Computed values

ordered Mg0.5Zn0.5O (space group P3m1) by GW (G₀W₀@PBEsol) => theoretical electronic band gap 3.59 eV; vs experimental value: Mg0.5Zn0.5O (alloy): band gap 4.5 eV (film, metastable solid solution)